First-principles data

Crystal  Case  Functional  Remark  ΔEB(Ti 2p3/2) relative to the substrate line [eV]  Initial-state Ti 2p3/2 chemical shift referenced to the substrate signal [eV]  Core-hole screening contribution to the Ti 2p3/2 BE shift relative to the substrate signal [eV]
bare TiN(100)  surface Ti atom (bonded to 5 N, and to N of the adsorbate; level with the adsorbate-free surface's top heavy atom; one of 3 alike) beside reacted Sn(NMe2)4 (split into C6H18N3Sn (on Ti) and C2H6N (on Ti)), coverage 0.86 per nm²  r2SCAN ΔSCF on r2SCAN+rVV10 geometries  its lab check passed, but had no case like this; other products may be lower  0.34  0.45  -0.11